Calculated properties

Task: estimate the SCAN result for the strontium manganese oxide Sr2Mn2O5 (P4/mmm) (started as Cmmm) (remark: not the ground state; doubtful: it includes the strain energy of another functional's geometry).
Answer: total energy with respect to the Pbam structure 46.21 meV per atom